First-principles data

ωB97X-D3(BJ) run on gas-phase insertion TiCpCl3 + SiH2 → Ti(SiH2Cl)CpCl2 finished: r(Ti–Cl) of the reacting bond in the first reactant = 2.21 Å, Mayer bond order in reactant 1 of the Ti–Cl bond involved in the reaction = 1.14, first reactant's Hirshfeld charge on titanium = 0.35 e
ωB97X-D3(BJ) run on the reactant complex of the gas-phase ligand exchange TiCpCl3 + BH3 → TiHCpCl2 + BH2Cl, singlet finished: d(Ti–Cl) for the bond broken by the reaction = 2.27 Å, Mayer bond order of the Ti–Cl bond broken in the reaction = 0.91, d(B–H) for the bond broken by the reaction = 1.20 Å, Mayer bond order of the B–H bond broken in the reaction = 0.96, r(Ti–H) for the bond made in the reaction = 3.24 Å, Ti–H Mayer BO (bond made in the reaction) = 0.00